DFT results

a free-standing (001) film of 6 cation layers cut from polar orthorhombic (Pca21) Hf0.5Zr0.5O2, polar axis c, Hf and Zr in alternate planes, with 1 HCl taken up on each face per 26 Å² cell, faces named by its polarization as cut / r2SCAN+rVV10 (remark: not checked against measurements; the film left that phase as it relaxed, and what it became depends on the search) / excess normal force per unit width per face along the 5.04 Å cell edge (positive in tension) -9.51 N/m / excess in-plane normal force per unit width per face perpendicular to the 5.04 Å cell edge (positive in tension) -5.21 N/m / magnitude of the excess shear force per unit length per face along the 5.04 Å cell edge 0.02 N/m
freestanding (110)-oriented tetragonal HfO$_{2}$ (P42/nmc) thin film with a thickness of 2 cation layers, each surface loses 2 O per 26 Å² cell and gains 2 F per O lost, hkl referred to a 3.6 × 3.6 × 5.2 Å cell / r2SCAN+rVV10 (remark: not checked against measurements; the film left that phase as it relaxed, and what it became depends on the search) / excess normal force per unit width per face along the 5.04 Å cell edge (positive in tension) -0.72 N/m / excess in-plane normal force per unit width per face perpendicular to the 5.04 Å cell edge (positive in tension) -2.49 N/m / magnitude of the excess shear force per unit length per face along the 5.04 Å cell edge 0.00 N/m